According to LAK on r2SCAN geometries, a Zn atom (bonded to 4 O; 3.67 Å from the defect) at an O vacancy (charge +2; the missing O was bonded to 2 In and 2 Zn; nearest metals Zn at 2.2 Å, In at 2.4 Å, In at 2.4 Å, Ga at 3.0 Å and Zn at 3.5 Å) in a-InGaZnO₄ (remark: such values missed their lab check; a learned potential made the glass; includes a lasting rearrangement of the glass; the sign means little, as η is near 1) has a C_Q (e²qQ/h) of ⁶⁷Zn of 9.3 MHz.